Calculated properties

[PBE] V3CrO4Br4, sheet: density of states within about 0.4 eV of the Fermi level = 0.628 states/eV per atom, spin polarisation near the Fermi level = 99.92 %, largest spin moment on one atom = 2.532 μB